First-principles data

r2SCAN + Boltzmann transport with a constant relaxation time predicts that orthorhombic LuIrSi [Pnma, orthorhombic] (r2SCAN-relaxed structure, b < a < c) (remark: this method missed its lab check on Hall coefficients for a constant mean free path; the mean Hall coefficient's sign depends on the scattering that is assumed) has a 295 K ordinary Hall coeff. (low field, B along a, − for electrons, + for holes) of 5.20 ×10⁻¹⁰ m³/C, a low-field ordinary Hall constant at 295 K for a field applied along the b direction (positive if hole-like) of 2.42 ×10⁻¹⁰ m³/C, a low-field ordinary Hall coeff. (295 K, B ∥ c, n-type negative) of -4.01 ×10⁻¹⁰ m³/C and a direction-averaged initial slope dρ_H/dB of the ordinary Hall resistivity at 295 K (negative if electron-like) of 1.21 ×10⁻¹⁰ m³/C.